Computed values

PET-OMat-S (machine-learned potential) run on orthorhombic MgCdZn2S4 (space group Amm2, orthorhombic), under biaxial strain of +1.2% in the (010) plane finished: elastic strain energy = 2.252 meV atom⁻¹, mean in-plane stress (negative in compression) = 1.335 GPa
PET-OMat-S (machine-learned potential) run on rhombohedral Y2Sc2Al3N7 (space group R-3m, rhombohedral), under biaxial strain of +1.2% in the (0001) plane finished: elastic strain energy = 4.246 meV atom⁻¹, mean in-plane stress (negative in compression) = 5.111 GPa
DFT (PBEsol) run on monoclinic SnSiO4 (space group Pc, monoclinic), +2% strain applied along the [010] axis finished: elastic strain energy = 0.269 meV atom⁻¹, stress along the uniaxial loading direction (positive for tension) = 0.482 GPa
PET-OMat-S (machine-learned potential) run on D019 Fe3Sn (space group P63/mmc), +1% biaxial strain in the (0001) plane finished: elastic strain energy = 2.121 meV atom⁻¹, mean in-plane stress (negative in compression) = 2.293 GPa
DFT-LDA run on rock-salt YN (space group Fm-3m), +0.8% biaxial strain in the (001) plane finished: elastic strain energy = 2.227 meV atom⁻¹, mean in-plane stress (negative in compression) = 3.140 GPa
PBE+D3(BJ) run on trigonal Al4TeSeS2 (space group P3m1, trigonal), under biaxial strain of +1.5% in the (0001) plane finished: elastic strain energy = 3.669 meV atom⁻¹, mean in-plane stress (negative in compression) = 1.614 GPa
DFT (PBEsol) run on monoclinic Pb7SSe3Te3 (space group Cm, monoclinic), under +3% shear between [100] and [010] (remark: doubtful: the cell's symmetry or starting geometry may have kept it from a lower structure) finished: elastic strain energy = 1.273 meV atom⁻¹, shear stress τ = 0.453 GPa
Vashishta (force field) run on WZ indium monophosphide, +4.5% strain applied along the [0001] axis finished: elastic strain energy = 17.39 meV atom⁻¹, stress along the uniaxial loading direction (positive for tension) = 4.878 GPa
PET-OMat-S (machine-learned potential) run on monoclinic AlB5P6 (space group Cm, monoclinic), -1.6% strain applied along the [100] axis finished: elastic strain energy = 2.832 meV atom⁻¹, stress along the uniaxial loading direction (positive for tension) = -4.300 GPa
MEAM (force field) run on 8H-carborundum, under biaxial strain of -1% in the (0001) plane finished: elastic strain energy = 3.557 meV atom⁻¹, mean in-plane stress (negative in compression) = -5.552 GPa
SevenNet-l3i5+D3(BJ) (machine-learned potential) run on titanium(IV) oxide-II (space group Pbcn, orthorhombic), -1.5% strain applied along the [001] axis finished: elastic strain energy = 1.631 meV atom⁻¹, stress along the uniaxial loading direction (positive for tension) = -3.346 GPa
PET-MAD-S 1.6 (machine-learned potential) run on trigonal Cu2InGaO4 (space group P-3m1, trigonal), under biaxial strain of +1% in the (10-10) plane finished: elastic strain energy = 2.299 meV atom⁻¹, mean in-plane stress (negative in compression) = 3.006 GPa
DFT (PBEsol) run on trigonal Al2ScN3 (space group P3m1, trigonal), +4.5% strain applied along the [1-100] axis finished: elastic strain energy = 15.54 meV atom⁻¹, stress along the uniaxial loading direction (positive for tension) = 9.442 GPa
r2SCAN meta-GGA run on Li7Mg (space group P-6m2), +2.4% biaxial strain in the (0001) plane (remark: doubtful: the k-mesh, or the interpolation on it, may be too coarse) finished: elastic strain energy = 2.615 meV atom⁻¹, mean in-plane stress (negative in compression) = 0.682 GPa
SevenNet-0 (machine-learned potential) run on In6AlAs7 (space group I-4m2), -3% uniaxial strain along [110] finished: elastic strain energy = 3.212 meV atom⁻¹, stress along the uniaxial loading direction (positive for tension) = -1.127 GPa
DFT (PBEsol) run on tetragonal MgScS2I (space group I-4m2, tetragonal), under biaxial strain of -1.5% in the (001) plane finished: elastic strain energy = 2.141 meV atom⁻¹, mean in-plane stress (negative in compression) = -0.857 GPa
EAM (force field) run on tetragonal TiMo3Co8 (space group P-4m2, tetragonal), under biaxial strain of +2% in the (001) plane finished: elastic strain energy = 6.988 meV atom⁻¹, mean in-plane stress (negative in compression) = 4.186 GPa
SevenNet-l3i5 (machine-learned potential) run on orthorhombic SnPbZrNbO6 (space group Imm2, orthorhombic), +3% strain applied along the [100] axis finished: elastic strain energy = 4.736 meV atom⁻¹, stress along the uniaxial loading direction (positive for tension) = 3.518 GPa
MACE-MPA-0 (machine-learned potential) run on LaYAl2O6 (space group P4/mmm), -1.5% biaxial strain in the (001) plane finished: elastic strain energy = 6.004 meV atom⁻¹, mean in-plane stress (negative in compression) = -6.085 GPa
DFT (PBEsol) run on TaNbO4 (space group Pmmm), +1.2% uniaxial strain along [010] (remark: doubtful) finished: elastic strain energy = 2.228 meV atom⁻¹
PET-MAD-S 1.6 (machine-learned potential) run on rhombohedral NaNbN2 (space group R-3m, rhombohedral), under biaxial strain of +1% in the (0001) plane finished: elastic strain energy = 3.261 meV atom⁻¹, mean in-plane stress (negative in compression) = 4.442 GPa
MACE-MPA-0+D3(BJ) (machine-learned potential) run on monoclinic In2GaAlAs4 (space group Cm, monoclinic), under +1.5% shear between [100] and [010] finished: elastic strain energy = 0.303 meV atom⁻¹, shear stress τ = 0.253 GPa
r2SCAN meta-GGA run on tetragonal silicon(IV) sulfide (space group I-42d, tetragonal), (001) biaxial strain, ε_∥ = +1.5%, ε_⊥ = 0 finished: elastic strain energy = 1.529 meV atom⁻¹, mean in-plane stress (negative in compression) = 0.802 GPa
SevenNet-0 (machine-learned potential) run on rhombohedral Li2CoMn3O8 (space group R3m, rhombohedral), under biaxial strain of +1% in the (0001) plane finished: elastic strain energy = 1.392 meV atom⁻¹, mean in-plane stress (negative in compression) = 2.141 GPa
PET-OMat-S (machine-learned potential) run on hexagonal Ti2Ga (space group P6_3/mmc, hexagonal), +1% strain applied along the [11-20] axis finished: elastic strain energy = 0.761 meV atom⁻¹, stress along the uniaxial loading direction (positive for tension) = 1.527 GPa
PET-OMat-S (machine-learned potential) run on hexagonal TaNbVN3 (space group P-6, hexagonal), (11-20) biaxial strain, ε_∥ = +3%, ε_⊥ = 0 finished: elastic strain energy = 36.36 meV atom⁻¹, mean in-plane stress (negative in compression) = 16.48 GPa
CHGNet 0.3.0 (machine-learned potential) run on CoCu (space group P-6m2), +0.8% biaxial strain in the (10-10) plane finished: elastic strain energy = 0.573 meV atom⁻¹, mean in-plane stress (negative in compression) = 1.105 GPa
MACE-MPA-0 (machine-learned potential) run on hexagonal Zr2InB (space group P6_3/mmc, hexagonal), under +1.5% shear between [11-20] and [1-100] finished: elastic strain energy = 0.463 meV atom⁻¹, shear stress τ = 0.516 GPa
PET-MAD-S 1.6 (machine-learned potential) run on rhombohedral HfTiBN (space group R3m, rhombohedral), under biaxial strain of -1% in the (0001) plane finished: elastic strain energy = 3.205 meV atom⁻¹, mean in-plane stress (negative in compression) = -4.535 GPa
DFT (PBEsol) run on HfZr3O8 (space group I-42m), -2% uniaxial strain along [110] finished: elastic strain energy = 3.433 meV atom⁻¹, stress along the uniaxial loading direction (positive for tension) = -4.910 GPa
GFN1-xTB (tight binding) run on monoclinic HfTi3VN5 (space group Cm, monoclinic), (100) biaxial strain, ε_∥ = +2%, ε_⊥ = 0 finished: elastic strain energy = 13.08 meV atom⁻¹, mean in-plane stress (negative in compression) = 9.896 GPa
PET-OMAD-S (machine-learned potential) run on Pb4SeSTe2 (space group P4/mmm), +3% shear strain between [001] and [110] finished: elastic strain energy = 0.814 meV atom⁻¹, shear stress τ = 0.286 GPa